Computed values

optB86b-vdW predicts that Zn3Sb2O6 (No. 14) (remark: doubtful: it includes the strain energy of another functional's geometry) has a heat of formation of -1.5 eV/atom.

rVV10 gives a neutral Se vacancy (site 5 of 5) in In8TeS2Se5 (P3m1) (48-atom cell, from the pure elements) a ΔE_f of 2.1 eV.

r2SCAN gives Si substituting for N (site 3 of 3) in alpha-P3N5 (C2/c) (1 in 30) (remark: doubtful: two programs disagree under PBEsol) a ΔE_sub of 5.4 eV.

r2SCAN gives As substituting for S (next to 3 Cd and 1 Mg) in Mg2Cd3HgS6 (Cm) (1 in 18) a ΔE_sub of 2.8 eV.

PBEsol predicts that VRb2Cl4Br2 (No. 139) has a magnetization M of 0.1 μ_B/atom.

HSE06 gives a (100) slab of TiZr2GeO8 (No. 65) (9.9 Å film) a computed band gap of 2.8 eV.

PET-OMAD-S+D3(BJ) (machine-learned potential) gives Ga2Cd4AgCuSe8 (No. 6) a bulk modulus B of 61 GPa.

PBEsol predicts that CdSr2O3 (No. 71) has a cell length a of 3.436 Å, a cell parameter along the b axis of 4.183 Å, a cell length c of 13.39 Å, a crystal density of 5.791 g/cm^3, a ⟨d_NN⟩ of 2.245 Å and a Cd–neighbour distance averaged over the 4 closest atoms of 2.161 Å.

PBEsol gives the (100) surface of Sr4PbS5 (I4/mmm) (6.3 Å film) (remark: doubtful: the gap is so narrow that the bands may be crossed or inverted) a computed band gap of 0.0 eV.

r2SCAN gives AgSnZnMnSe4 (C2) a magnetization M of 0.5 μ_B/atom.

BLYP gives Hf3O (P6322) (remark: doubtful: it includes the strain energy of another functional's geometry) a heat of formation of -1.3 eV/atom.

r2SCAN gives a chlorine-on-tellurium substitution (site 1 of 2) in La4AsTe3 (No. 139) (8.33% Cl) a mean density of states in a window of roughly ±0.4 eV centred on E_F of 0.563 states/eV per atom.

r2SCAN predicts that a (001) slab of PdIrSi2 (No. 11) (12.1 Å film) has a ⟨d_NN⟩ of 2.393 Å, a film thickness t from the outermost nuclear positions of 10.69 Å and a minimum interatomic distance of 2.351 Å.

HISS+SOC gives a (110) slab of InNiPtHf (No. 216) (4.5 Å film) (remark: doubtful: it includes the strain energy of another functional's geometry) a specific surface energy of 1.6 J/m^2.

r2SCAN gives neutral carbon in an interstitial position in SnAg2Mg (No. 123) (32-atom cell) a mean density of states in a window of roughly ±0.4 eV centred on E_F of 0.298 states/eV per atom.

HSE06+D3(BJ) predicts that VNb3Se8 (No. 44) has a computed band gap of 0.0 eV.